Task: estimate the PET-OMAD-S (machine-learned potential) result for TaNb<sub>2</sub>Si<sub>2</sub> [P4/mbm].
Answer: bulk modulus B 183 GPa

Q: What does r²SCAN give for V<sub>Co</sub><sup>0</sup> in AgCo<sub>2</sub>GaF<sub>8</sub> [Cmmm] (24-atom supercell) (remark: not the ground state)?
A: The average nearest-neighbor outward relaxation at the defect site is 0.241 angstrom and the greatest distance moved by any host atom is 0.434 angstrom.

Q: What does rev-vdW-DF2 give for MgPd<sub>2</sub>Ag [P4/mmm] (remark: doubtful: the average over energy may be far from the value at the Fermi level itself, and can even change the other way)?
A: The DOS near E<sub>F</sub> (about ±0.4 eV) is 0.367 states/eV per atom.

Q: What does rVV10 give for a two-dimensional crystal of Ta<sub>2</sub>AgF<sub>12</sub> [P-1] (1L)?
A: The E<sub>vac</sub> − E<sub>F</sub> is 8.87 eV.

Task: estimate the r²SCAN result for Ag<sub>2</sub>Cr<sub>2</sub>TiSe<sub>6</sub> [P-31m].
Answer: maximum local spin moment 3.081 μ_B

Task: estimate the HSE result for the (110) surface of Co2ZnSi [P4/mmm] (11.4 Å film) (remark: doubtful: it includes the strain energy of another functional's geometry).
Answer: surface energy per unit area 1.98 J/m²

Task: estimate the GGA-PBEsol result for Mo<sub>2</sub>C [Pnnm].
Answer: E<sub>form</sub> -0.20 eV/atom
In the lab, Mo2C (hexagonal, P63/mmc) shows a formation enthalpy of -11 kcal/mol.

Q: What does HISS give for Mg2HfGa5 [I4/mmm]?
A: The DOS near E<sub>F</sub> (about ±0.2 eV) is 0.256 states/eV per atom.

Q: What does PBEsol+DMFT give for Na2ScCrSe4 [P2/m]?
A: The maximum long-time d-shell magnetic moment in the paramagnetic phase is 3.299 μ_B and the largest equal-time local magnetic moment of any d shell is 3.490 μ_B.

Task: estimate the r2SCAN+D3(BJ)-ATM+SOC result for the (110) surface of SrLa5In4 [P4/mmm] (5.5 Å film) (remark: doubtful: it includes the strain energy of another functional's geometry).
Answer: surface energy per unit area 0.79 J/m²

Task: estimate the MGGAC result for YIn3Te4 [R-3m].
Answer: DOS near E<sub>F</sub> (about ±0.4 eV) 0.241 states/eV per atom

Q: What does GGA-PBEsol give for the (110) surface of Heusler YPd<sub>2</sub>Sn (9.5 Å thin film)?
A: The E<sub>vac</sub> − E<sub>F</sub> is 3.47 eV.

Q: What does GGA-PBEsol give for SiGe<sub>3</sub>O<sub>8</sub> [P2<sub>1</sub>2<sub>1</sub>2]?
A: The m<sub>e</sub>* is 0.49 m0.

Task: estimate the r²SCAN result for Bi<sub>Cd</sub> in Cu<sub>2</sub>CdGeS<sub>3</sub>Se [Cm] (1 out of 4).
Answer: unit-cell edge length a 7.982 angstrom, lattice parameter b 8.037 angstrom, c-axis length 6.522 angstrom, mean dopant–neighbour distance over the 4 closest atoms 2.743 angstrom and relative change in volume per atom 2.050 %

Q: What does GGA-PBEsol give for Ge<sub>Se</sub><sup>0</sup> (site 1 of 3) in La<sub>8</sub>GeSe<sub>7</sub> [I4/mmm] (32-atom supercell)?
A: The DOS near E<sub>F</sub> (about ±0.4 eV) is 0.502 states/eV per atom.

Q: What does optPBE-vdW give for O<sub>i</sub><sup>0</sup> in ZrTiMo<sub>2</sub>Si<sub>4</sub> [Pmm2] (32-atom simulation cell, with respect to the elemental phases) (remark: doubtful: it includes the strain energy of another functional's geometry)?
A: The formation energy E<sub>f</sub> is -3.55 eV.